Simulation summary

crystal  system  functional  remark  energy difference ΔE with respect to the polar phase [meV per 5-atom cell]
an α-In2Se3-type monolayer of In2Se2Te (Se-In-Te-In-Se from the bottom)  in a form with sixfold metals and the middle anion off-centre, on the polar form's lattice  r²SCAN  not checked against measurements  -8.88
α-In2Se3-type AlInSe3 monolayer ordered Se-Al-Se-In-Se upward  the polar form is the one with its fourfold metal below, in a form with sixfold metals and the middle anion off-centre, on its own relaxed lattice  r2SCAN+rVV10  not checked against measurements  140.78